{"compound": "Ni₂Al₃", "space_group": "P-3m1, no. 164", "system": "Co diffusion via vacancies, substitutional on the Al site, paired with V_Al", "method": "r2SCAN meta-GGA", "remark": "in the lowest pair an atom of Ni has filled the Al vacancy and left its own site empty", "Bader charge on Co in the most stable configuration [e]": -0.46, "magnetic moment of Co in the lowest-energy state [Bohr magnetons]": 1.83, "defect-induced volume change upon relaxation, lowest-energy state [Å³]": -10.2, "shortest Co-Ni distance in the lowest-energy state [Å]": 2.43, "shortest Co-Al distance in the lowest-energy state [Å]": 2.60}
{"compound": "silicon (100) surface in the 2×1 reconstruction with one hydrogen atom bonded to each dimer atom", "system": "Co atom (in C2HCoO2; bonded to H and 2 C, and to 3 Si of the surface) of the adsorbed product of the step Si-H* + CoCp(CO)2 → Si-Co(CO)2* + CpH, adsorbed at an areal density of 0.85/nm²", "method": "r²SCAN on r²SCAN+rVV10 geometries", "remark": "the product may have lower forms", "Bader effective charge of cobalt in the ground state [e]": 0.04, "Co Bader charge (core-hole state, incl. hole charge) [e]": 0.02, "increase in the adsorbate's Bader electron population with the core hole (an overestimate of the charge transfer)": 0.60}
{"compound": "interstitial Co in amorphous ZrO₂", "system": "q = +2 e, averaged over the simulation cells", "method": "r2SCAN meta-GGA", "remark": "a learned potential made the glass", "Bader charge of Co in the initial state of the migration [e]": 1.34, "total magnetic moment in the initial state of migration [Bohr magnetons]": 3, "NN distance of Co (initial state, IS, of the migration path) [Å]": 1.95, "distortion energy of the amorphous matrix in the initial state of migration [eV]": 1.89}
{"compound": "adsorbate-free Co(0001)", "system": "surface Co atom (bonded to 9 Co, and to C of the adsorbate; 0.1 Å above the adsorbate-free surface's top heavy atom) beside intact adsorbed W(CO)6, adsorbed at an areal density of 1.19/nm²", "method": "r²SCAN on r²SCAN+rVV10 geometries", "remark": "at best metastable, as a reacted form is lower", "Bader effective charge of cobalt in the ground state [e]": -0.02, "Co Bader charge (core-hole state, incl. hole charge) [e]": -0.08, "local spin magnetic moment on Co in the ground state [Bohr magnetons]": 1.31, "Co local spin moment in the core-ionized state [Bohr magnetons]": 0.25}
{"compound": "interstitial Co in amorphous MgSiO₃", "system": "charge state 0, averaged over the lowest-energy site in each cell", "method": "r2SCAN meta-GGA", "remark": "a learned potential made the glass", "QTAIM charge of Co [e]": 0.23, "total spin magnetic moment [Bohr magnetons]": 2}
{"compound": "an extra Co atom in organosilicate glass (SiCOH) with CH2 as a quarter of its bridges", "system": "charge 0, mean over cells' lowest sites", "method": "r2SCAN meta-GGA", "remark": "the glass is a bond-switching model", "QTAIM charge of Co [e]": 0.95, "total spin magnetic moment [Bohr magnetons]": 3}
{"compound": "Si-terminated bare CoSi₂(111) surface (outermost trilayer Si-Co-Si)", "system": "surface Co atom (bonded to H and 7 Si, and to B of the adsorbate; 0.4 Å below the adsorbate-free surface's top heavy atom) beside intact adsorbed BH3, adsorbed at an areal density of 0.91/nm²", "method": "r²SCAN on r²SCAN+rVV10 geometries", "Bader effective charge of cobalt in the ground state [e]": -0.75, "Co Bader charge (core-hole state, incl. hole charge) [e]": -0.54}
{"compound": "NiSi2", "space_group": "Fm-3m", "system": "Co migration by the interstitial mechanism", "method": "r2SCAN meta-GGA", "QB(Co, TS) from Bader charge analysis [e]": -0.59, "μ(Co) at the transition state [Bohr magnetons]": 0, "defect relaxation volume in the saddle-point configuration [Å³]": 10.5, "d_min(Co-Si) at the TS [Å]": 2.12, "d_min(Co-Ni) at the TS [Å]": 2.36}